Compound & Space group & System & Method & Work function Φ [eV] & observed \\
\hline
La₂BC & C2/m, no. 12 & (51-3) slab & r²SCAN & 2.40 & - \\
Zr3NbO & Pm-3m & (110) surface & r²SCAN & 3.08 & - \\
Ni₂IrGa₃ & P-3m1, no. 164 & (11-20) slab, non-spin-polarized & r²SCAN & 4.85 & - \\
Ti₂BN & P2₁/m, no. 11 & (20-3) slab & r²SCAN & 3.67 & - \\
HfMo₇ & C2/m, no. 12 & (011) slab & r²SCAN & 4.46 & - \\
Zr11N12 & P-3m1 & (0001) surface & PBEsol & 5.93 & - \\
C49 TiSi2 & Cmcm & (101) surface & r²SCAN & 4.24 & TiSi2 (Fddd): work function 3.95 eV \\
RhO₂ & Pnma, no. 62 & (101) slab & r2SCAN+rVV10 & 6.55 & - \\
TiAl3-type TaPt₃ & - & (112) slab & r²SCAN & 5.16 & - \\
B2 MnNi & Pm-3m, no. 221 & (110) slab & r²SCAN & 4.59 & - \\
TaTeSe & P-3m1, no. 164 & (0001) slab & PBEsol & 4.95 & - \\
Rh₂TiGe & I4/mmm, no. 139 & (112) slab & r²SCAN & 4.30 & - \\
L21 ScCo₂Ge & - & (331) slab & r²SCAN & 3.57 & - \\
ReCo3Ge5Te3 & Pc & (010) surface, no spin & r²SCAN & 4.55 & - \\
BaCu₂Si & Pmmn, no. 59 & (012) slab & r²SCAN & 3.10 & - \\
Fe2Pt3Al & C2/m & (310) surface & r²SCAN & 4.82 & - \\
PaMnRu₂ & R-3m, no. 166 & (11-20) slab & r²SCAN & 3.85 & - \\
Zr₃Pt₂N₂ & P6₃/mmc, no. 194 & (0001) slab & r²SCAN & 3.74 & - \\
TaNiBe & P4/nmm, no. 129 & (110) slab & r²SCAN & 4.80 & - \\
Zr₂Be₂I & P6₃/mmc, no. 194 & (0001) slab & r²SCAN & 3.56 & - \\
Zr₃Al & Pm-3n, no. 223 & (100) slab & r²SCAN & 3.57 & - \\
TiAl₃ & R-3m, no. 166 & (10-17) slab & r²SCAN & 4.19 & - \\
Mn2Co2Ni2SnGe & P-4m2 & (111) surface & r²SCAN & 4.23 & - \\
SrCa₂Cu₂ZnSi₃ & Cmcm, no. 63 & (312) slab & LDA & 3.87 & - \\
Ac2Pd6Si & P-3m1 & (0001) surface & r²SCAN & 4.16 & - \\
MgPt3 & I4/mmm & (116) surface & r2SCAN+rVV10 & 4.86 & - \\
TiC & P6₃/mmc, no. 194 & (10-12) slab & r²SCAN & 3.24 & TiC (Fm-3m): work function 3.35 eV (apparent (Richardson) work function, thermionic emission) \\
ScGa3Al2 & P-4m2 & (001) surface & r²SCAN & 4.19 & - \\
Li2PtAl2 & P-3m1 & (01-12) surface & r²SCAN & 3.40 & - \\
ScVRu₂ & P4/mmm, no. 123 & (212) slab & r²SCAN & 3.56 & - \\
YPbGe & Cmcm & (010) surface & r²SCAN & 3.93 & - \\
LaBi₂Se & Cmcm, no. 63 & (010) slab & rev-vdW-DF2 & 4.59 & - \\